When Mn on Ga's site next to interstitial Li in wurtzite GaN (P63mc) (charge 0, spin 5/2, about Cs symmetry, nucleus: Ga with 4 N at 1.93 to 1.96 Å, 3.14 Å from the atom with the most spin, mean of 2 alike) is calculated with HSE06 (remark: the isotropic part lacks core polarization), the principal ⁶⁹Ga hyperfine value (smallest in size) is 5.70 MHz, the principal ⁶⁹Ga hyperfine value (middle in size) is 6.36 MHz and the principal ⁶⁹Ga hyperfine value (largest in size) is 7.79 MHz.